According to ωB97X-D3(BJ), gaseous WH2Cl3⁻ (triplet, anion of: trichlorodihydridotungsten) has a smallest Cl-W-H angle of 85 degrees, a largest Cl-W-H angle of 168 degrees and a H-W-H angle of 76 degrees.